* ordered InAs₀.₆Sb₀.₄ (C2/m): DFT (LDA) DOS near EF (about ±0.4 eV) 0.544 states/eV per atom